We ran r2SCAN+rVV10 on the reaction O-H* + SiPh(OMe)3 → O-Si(OMe)3* + C6H6 (first ligand exchange) on α-cristobalite SiO2(101) terminated by 4.9 non-geminal single silanol groups per nm² (1.63 nm² cell) (remark: this method missed its lab check on barriers) and found that its barrier height referenced to the adsorbed state is 1.66 eV, its transition state energy with respect to the isolated reactants is 0.51 eV, its reverse reaction barrier relative to the adsorbed product state is 2.76 eV and its overall activation energy, largest rise from any state to a later one, with desorption included is 1.66 eV.
We ran HSE06-D3(BJ)//r2SCAN+rVV10 on the reaction Si-H* + HfCp(OMe)3 → Si-Hf(C5H5)(OMe)2* + MeOH (HfCp(OMe)3 = (cyclopentadienyl)trimethoxohafnium) on silicon (100) surface, 2×1 dimer reconstruction, with one hydrogen atom on each dimer atom (1.18 nm² cell) (remark: r2SCAN+rVV10 missed its lab check on barriers) and found that its surface reaction barrier starting from the adsorbed state is 1.05 eV and its TS energy relative to separated reactants is 0.36 eV.
When the etch step (*N)2(*NH)SiF + HF(g) + H2O(g) → (*N)(*NH)SiF2 + *NH + H2O(g) (HF breaking the Si-N back bond (to *N), with H2O as the proton's relay) on β-Si3N4(0001) surface with 6.0 OH and 6.0 NH groups per nm² (1.50 nm² cell) is calculated with ωB97M-V//r2SCAN+rVV10 with a CCSD(T) cluster correction (remark: r2SCAN+rVV10 missed its lab check on barriers; the surface is metastable, as it has a lower form), the E(TS) − E(adsorbed state) is 1.43 eV, the TS energy relative to separated reactants is 0.42 eV and the activation energy of the reverse reaction, measured from the adsorbed products is 0.93 eV.
We ran optB88-vdW//r2SCAN+rVV10 on the reaction [S]* + Hf(OiPr)4 → OiPr* + [S]Hf(OiPr)3* (Hf(OiPr)4 = tetraisopropoxohafnium) at a full inhibitor layer of butanethiol (bound by BuSH → C4H9* + S* + ½ H2; 2.7 per nm²) on clean W(110) (1.48 nm² cell) (remark: not checked against measurements; an unconfirmed saddle; its electronic state is in doubt) and found that its surface reaction barrier starting from the adsorbed state is 0.93 eV.
We ran r2SCAN+rVV10 on the reaction SiH3Cl(g) → SiH3* + Cl* (dissociative adsorption; SiH3 goes to the Ge atom and Cl to the Si atom) at neighbouring atoms of two dimers in one row (bare Si and bare Ge) on otherwise H-covered Si(001) with a (2×1) reconstruction (2.36 nm² cell) (remark: this method missed its lab check on barriers) and found that its barrier height referenced to the adsorbed state is 0.28 eV, its transition state energy with respect to the isolated reactants is -0.18 eV, its energy barrier of the reverse step is 2.19 eV and its energetic span of the reaction path (largest rise from any state to a later one) is 0.28 eV.